First-principles data

Task: estimate the scalar-relativistic MP2 result for a neutral Zr atom interacting with a neutral Os atom in vacuum (lowest electronic state found, relative to the separated-atom limit) (remark: not checked against measurements; lacks spin-orbit coupling, which matters here; far from CCSD(T), as second order isn't enough).
Answer: interaction energy ΔE$_{int}$ at 1.6 Å -0.163 eV, interaction energy ΔE$_{int}$ at 1.8 Å -7.697 eV and interaction energy ΔE$_{int}$ at 2 Å -9.322 eV